Within GGA-PBE, an atomically thin sheet of ordered Cd0.5Mg0.25Zn0.25Cl2 is found to have an energy of mixing from CdZnCl4 and CdMgCl4 as such sheets of 0.706 meV/atom.